Mo$_3$Pt$_5$ [Cmmm] was studied in HSE06 hybrid DFT, where its enthalpy of formation equals -0.2 eV/atom.
Within r2SCAN meta-GGA, ScPt$_5$Sb [P4/mmm] (+2.4% uniaxial strain along [100]) is found to have a c-axis length of 7.412 angstrom, a ρ of 15.55 g/cc, a mean nearest-neighbour (NN) spacing of 2.713 angstrom, a min. Sc–1NN distance of 2.791 angstrom, a distance from scandium to the furthest atom in its first coordination sphere of 2.869 angstrom and an average lateral strain of -0.813 %.
Within r²SCAN+rVV10, Sn$_3$S$_2$Te$_4$ [P3m1] is found to have a cell parameter a of 3.967 angstrom, a c-axis length of 19.37 angstrom, a ρ of 5.855 g/cc and a mean nearest-neighbour (NN) spacing of 2.812 angstrom.
LiZn$_2$AlO$_4$ [I$\bar{4}$2m] was studied in r2SCAN meta-GGA, where its cell volume per atom equals 11 Å³/atom.
Within r2SCAN meta-GGA, Ga2Sb4N3P3 [P3m1] is found to have an enthalpy of formation of 0.3 eV/atom.
BNH$_2$ [P4$_3$2$_1$2] (at 0.5 GPa) was studied in r²SCAN+D3(BJ), where its directionally averaged hole effective mass (harmonic mean) equals 5.367 mₑ.
Within PET-MAD-S 1.6 (machine-learned potential), ZrVW [Imma] is found to have a cell volume per atom of 18 Å³/atom.
Within r2SCAN meta-GGA, Cu$_5$AgNi$_2$ [I4/mmm] is found to have an enthalpy of formation of 0.1 eV/atom.
Cu$_2$Ag [C2/m] was studied in r2SCAN meta-GGA, where its ρ equals 9.667 g/cc, its mean nearest-neighbour (NN) spacing equals 2.540 angstrom, its cell parameter a equals 9.376 angstrom, its b equals 2.773 angstrom, its c-axis length equals 6.637 angstrom and its β (conventional cell) equals 110.7 °.
CoAg [P3m1] (on the lattice of CoCu) was studied in TM, where its net spin moment equals 0.8 Bohr magnetons per atom.
lanthanum yttrium oxide (LaYO$_3$) [R$\bar{3}$] (-1.5% biaxial strain in the (11-20) plane) was studied in HSE06 hybrid DFT, where its c-axis length equals 15.31 angstrom, its ρ equals 5.836 g/cc, its mean nearest-neighbour (NN) spacing equals 2.263 angstrom, its min. Y–1NN distance equals 2.234 angstrom, its distance from yttrium to the furthest atom in its first coordination sphere equals 2.339 angstrom and its strain perpendicular to the (11$\bar{2}$0) plane equals 1.315 %.
Within LMBJ, Cs$_2$Cu$_2$Cd$_2$Se$_3$S [Cm] (remark: doubtful) is found to have a directionally averaged hole effective mass (harmonic mean) of 2.276 mₑ.
Within DFT (PBEsol), BaCo2Ga2 [I4/mmm] is found to have a DOS within ~0.2 eV of E$_F$ of 0.518 states/eV per atom.
PbZn$_7$O$_8$ [P3m1] (+3% biaxial strain in the (0001) plane) was studied in HSE06 hybrid DFT, where its theoretical band gap equals 2.1 eV.
Within DFT (PBEsol), TiNiCu$_4$Al$_2$ [Pmmm] (-2% biaxial strain in the (010) plane) is found to have a cell volume per atom of 12 Å³/atom.
LaYMn$_4$Si$_4$ [Cmmm] was studied in r2SCAN meta-GGA, where its enthalpy of formation equals -0.6 eV/atom.